{"compound": "Si(100)-(2×1), with one F on each dimer atom", "system": "etch step (*Si)2SiF2 + HF(g) → (*Si)SiF3 + *SiH (HF breaking the Si-Si back bond; once the site has reacted with 1 F2), 1.18 nm² cell", "method": "r2SCAN+rVV10", "ZPE correction to Ea (from the adsorbed state) [eV]": -0.12, "zero-point correction to the apparent activation barrier, measured from the separated reactants [eV]": -0.05, "zero-point correction to the adsorption energy before reaction [eV]": 0.07, "zero-point correction to ΔEr, infinitely separated reactants to product [eV]": 0.04}
{"compound": "hydroxylated α-cristobalite SiO2(101) (4.9 OH/nm², single silanols)", "system": "etch step (*O)3SiF + CF4(g) → (*O)2SiF2 + *OCF3 (CF4 breaking the Si-O back bond), periodic slab with a lateral area of 1.63 nm²", "method": "r2SCAN+rVV10", "barrier ZPE correction (referenced to the adsorbed initial state) [eV]": -0.03, "ZPE(TS) − ZPE(separated reactants) [eV]": -0.01, "ZPE correction to the reactant adsorption energy [eV]": 0.02, "zero-point term in the energy of reaction, referenced to the separated reactants [eV]": 0.03}
{"compound": "(100) surface of Si0.5Ge0.5 in the 2×1 reconstruction with one F at each end of every dimer", "system": "etch step F2(g) → F (on a further Si) + F (on the site's own Si and its neighbour Ge), with the surface's Si-Ge parted (the first reaction of F2 near the Si-Si back bond of (*Ge)(*GeF)(*Si)SiF), at a site with one Si that starts bonded to F at 1.59, Si at 2.35, Ge at 2.39 and Ge at 2.47 Å, 1.22 nm² cell", "method": "r2SCAN+rVV10", "remark": "one random arrangement of the alloy; the saddle may be that of another motion", "barrier ZPE correction (referenced to the adsorbed initial state) [eV]": -0.02, "ZPE(TS) − ZPE(separated reactants) [eV]": 0.01}